| Crystal | System | Functional | Remark | Log10 of the uptake rate on oxidised Cu over that on SiO2 (250 °C) | Log10 of the uptake rate on oxidised Cu over that on SiO2 (400 °C) | Log10 of the uptake rate on oxidised Cu over that on SiO2 (550 °C) |
|---|---|---|---|---|---|---|
| Cu2O(100) (native Cu oxide model, 5.6 bridging OH/nm²) vs. a-SiO2 (4.1 OH/nm²) | initial uptake of MoCl5 after the inhibitor butanethiol (100 Pa; a layer with a one-molecule gap in each cell wherever it stays), precursor at 10 Pa | transition-state theory on r2SCAN+rVV10 (no better than guessing on published processes) | this method missed its lab check on sticking probabilities; first steps on ideal surfaces, not a film's selectivity; one patch of a glass that a learned potential made; the slab has a lower form; this approach missed its lab check on selectivity; uptake on SiO2 may be too low; uptake on oxidised Cu may be too low | 0.9 | 1.0 | 0.7 |